With BEEF-vdW, we obtain for a nickel substitutional on platinum (Ni_Pt) (site 1 of 2) in D022 Pt3V (substituted fraction x = 1/24) (remark: doubtful: it includes the strain energy of another functional's geometry) a substitution energy of 0.03 eV.
With r2SCAN+D3(BJ)-ATM+SOC, we obtain for a calcium substitutional on palladium (CaPd) in pyrite-type PdSe2 (substituted fraction x = 1/8) (remark: doubtful: it includes the strain energy of another functional's geometry) a substitution energy of -2.64 eV.